Computed values

- Na14Tl (P42/mnm), (101) surface: DFT-r2SCAN E_vac − EF 2.67 eV
- Hg3V2O6 (P-1, triclinic): r2SCAN+rVV10 computed bandgap energy 1.44 eV
- Cu3TaPdTe4 (P-43m, cubic): r2SCAN+rVV10 rigidity modulus 22 GPa, E-modulus 61 GPa
- W2O3(BO3)2 (R32, rhombohedral): r2SCAN+D4 magnetization M 0.00 μB/atom